Within GGA-PBEsol, TaCa2NO3 (Cmcm) is found to have a Voigt–Reuss–Hill shear modulus of 75.12 GPa, a Young's modulus (Voigt–Reuss–Hill average) of 191.8 GPa, a Voigt-Reuss-Hill Poisson ratio ν_VRH of 0.277, a polycrystalline longitudinal sound velocity of 6.540 km s⁻¹ and a polycrystalline transverse sound velocity of 3.634 km s⁻¹. Within PET-MAD-S 1.6 (machine-learned potential), ZrNb2Si6 (zirconium niobium silicide) (C222) is found to have a Voigt–Reuss–Hill shear modulus of 122.8 GPa, a Young's modulus (Voigt–Reuss–Hill average) of 288.6 GPa, a Voigt-Reuss-Hill Poisson ratio ν_VRH of 0.175, a polycrystalline longitudinal sound velocity of 7.570 km s⁻¹, a polycrystalline transverse sound velocity of 4.752 km s⁻¹ and a θD from elastic constants of 630.0 K. GaAl2PO7 (Cm) was studied in SevenNet-0 (machine-learned potential), where its Voigt–Reuss–Hill shear modulus equals 68.05 GPa, its Young's modulus (Voigt–Reuss–Hill average) equals 178.4 GPa, its maximum zone-centre vibrational frequency of the computational cell equals 1112 cm^-1, its mixing enthalpy with respect to R3m Al3PO7 and R3m Ga3PO7 equals -0.904 meV per atom, its Voigt-Reuss-Hill Poisson ratio ν_VRH equals 0.311 and its polycrystalline longitudinal sound velocity equals 8.145 km s⁻¹. Within SevenNet-0 (machine-learned potential), Sc3C2 (scandium carbide) (R-3m) is found to have a Voigt–Reuss–Hill shear modulus of 35.90 GPa, a Young's modulus (Voigt–Reuss–Hill average) of 89.67 GPa, a c11 of 192.1 GPa, a c12 of 58.69 GPa, a c13 of 22.92 GPa and a c33 of 54.41 GPa. ZnCd2S2Te (P3m1) was studied in Stillinger-Weber (force field), where its Voigt–Reuss–Hill shear modulus equals 32.75 GPa, its Young's modulus (Voigt–Reuss–Hill average) equals 84.71 GPa, its c11 equals 120.9 GPa, its c12 equals 51.20 GPa, its c13 equals 40.37 GPa and its c33 equals 110.6 GPa. the Ta-Mo-Ni compound Ta2MoNi (P4/mmm) was studied in PET-OMat-S (machine-learned potential), where its Voigt–Reuss–Hill shear modulus equals 68.71 GPa, its Young's modulus (Voigt–Reuss–Hill average) equals 185.6 GPa, its c11 equals 322.0 GPa, its c12 equals 170.8 GPa, its c13 equals 142.1 GPa and its c33 equals 314.5 GPa. the Ir-Cu compound Ir5Cu (P4/mmm) was studied in SevenNet-l3i5 (machine-learned potential), where its Voigt–Reuss–Hill shear modulus equals 101.9 GPa, its Young's modulus (Voigt–Reuss–Hill average) equals 274.9 GPa, its c11 equals 471.2 GPa, its c12 equals 198.4 GPa, its c13 equals 263.1 GPa and its c33 equals 356.0 GPa. Within PET-MAD-S 1.6+D3(BJ) (machine-learned potential), YFI2 (P63/mmc) is found to have a Voigt–Reuss–Hill shear modulus of 16.40 GPa, a Young's modulus (Voigt–Reuss–Hill average) of 41.33 GPa, a c11 of 89.24 GPa, a c12 of 34.78 GPa, a c13 of 6.82 GPa and a c33 of 30.55 GPa. the Sr-Sn compound SrSn2 (Pnma) was studied in PET-OMAD-S (machine-learned potential), where its Voigt–Reuss–Hill shear modulus equals 12.56 GPa, its Young's modulus (Voigt–Reuss–Hill average) equals 32.38 GPa, its maximum zone-centre vibrational frequency of the computational cell equals 173.1 cm^-1, its Voigt-Reuss-Hill Poisson ratio ν_VRH equals 0.290, its polycrystalline longitudinal sound velocity equals 2.695 km s⁻¹ and its polycrystalline transverse sound velocity equals 1.466 km s⁻¹. Au2RbCsBr2F4 (Cm) was studied in PET-MAD-S 1.6 (machine-learned potential), where its Voigt–Reuss–Hill shear modulus equals 6.36 GPa, its Young's modulus (Voigt–Reuss–Hill average) equals 16.44 GPa, its Voigt-Reuss-Hill Poisson ratio ν_VRH equals 0.293, its polycrystalline longitudinal sound velocity equals 2.038 km s⁻¹, its polycrystalline transverse sound velocity equals 1.103 km s⁻¹ and its θD from elastic constants equals 122.2 K. Pd2Sn3 (P-3m1) was studied in MACE-MPA-0 (machine-learned potential), where its Voigt–Reuss–Hill shear modulus equals 13.37 GPa, its Young's modulus (Voigt–Reuss–Hill average) equals 37.81 GPa, its c11 equals 89.48 GPa, its c12 equals 66.27 GPa, its c13 equals 66.95 GPa and its c33 equals 83.49 GPa. AlTlPAs (R3m) was studied in SG4, where its Voigt–Reuss–Hill shear modulus equals 30.90 GPa, its Young's modulus (Voigt–Reuss–Hill average) equals 79.84 GPa, its c11 equals 113.1 GPa, its c12 equals 44.22 GPa and its c13 equals 35.75 GPa.